bare Cu(111), surface Cu atom (bonded to H and 9 Cu, and to Al of the adsorbate; 0.1 Å above the adsorbate-free surface's top heavy atom) beside the adsorbed product of the step AlHMe2 → AlMe2* + H*, coverage 1.14 per nm² by r²SCAN on r²SCAN+rVV10 geometries (remark: the product may have lower forms) → ground-state q_Bader(Cu) -0.10 e, QTAIM charge of Cu in the presence of the core hole, including the hole's charge 0.41 e
Ir (Fm-3m, No. 225), cleavage through a sheet of Cu on Ir sites in the (111) plane, Γ_Cu = 3.91 nm⁻² (1 per 4 primitive 2D cells), cell charge q = 0, cleavage between atomic planes spaced by 2.22 Å, pre-cleavage state with Cu in the host by r2SCAN → QTAIM atomic charge q(Cu) 0.42 e, minimum Cu-Ir distance 2.707 angstrom, out-of-plane expansion at the sheet -0.03 angstrom
NbAl3 (I4/mmm, No. 139), vacancy-mediated Cu diffusion, Al-site substitutional–vacancy pair, vacancy also on the Al site by r2SCAN → Bader charge of Cu in the lowest-energy configuration -1.00 e, μ(Cu) in the lowest-energy state 0 Bohr magnetons, defect-induced volume change upon relaxation, lowest-energy state -4.5 Å³, d_min(Cu-Al) in the lowest-energy configuration 2.63 angstrom, d_min(Cu-Nb) in the lowest-energy configuration 2.91 angstrom
baddeleyite-type HfO2, Zr atom occupying a Hf lattice site paired with Cu in an interstitial position, charge +1, atom: Cu with 4 O at 1.91 to 2.44 Å, 2 Hf at 2.57 to 2.68 Å and 1 Zr at 2.70 Å, part of the defect by r2SCAN → Cu Bader charge q (ground state) 0.64 e
Ag (Fm-3m, No. 225), Cu on Ag's site at the intrinsic stacking fault on (111) by r²SCAN (VASP) → Bader charge of Cu at the site nearest the fault plane 0.1 e, closest copper–silver contact at the position nearest the plane of the fault 2.850 angstrom, off-site shift Δr(Cu) at the site closest to the fault 0.01 angstrom, Bader charge of Cu far from the fault 0.1 e, distance from Cu to its nearest Ag neighbor in the bulk-like region far from the fault 2.853 angstrom, off-site shift Δr(Cu) at a site remote from the fault 0.00 angstrom